r2SCAN gives a neutral palladium vacancy (VPd) (site 1 of 5) in Pd12Sc3Sb (P4/mmm, no. 123) (calculated in a cell of 32 atoms) a mean radial displacement of the defect's first coordination shell (positive outward) of -0.031 Å and a largest displacement magnitude among host-lattice atoms of 0.050 Å.
HSE06 gives a neutral oxygen vacancy (VO) (site 3 of 4) in ZrMgGe2O7 (C2, no. 5) (calculated in a cell of 33 atoms) a mean radial displacement of the defect's first coordination shell (positive outward) of -0.413 Å and a largest displacement magnitude among host-lattice atoms of 0.414 Å.